Computed values

B at the CSL interface of Mo(110) with two graphene layers (most stable interstitial site, one solute atom per 1.12 nm², matched at 16:22 surface cells, rotated by 6.2°, graphene strained by -0.1% and -2.6%) was studied in r²SCAN+rVV10 (remark: not checked against measurements; an idealized interface, with no sites tried inside the graphene), where its segregation energy relative to an interstitial site in bulk Mo (negative = favorable segregation) equals -2.15 eV.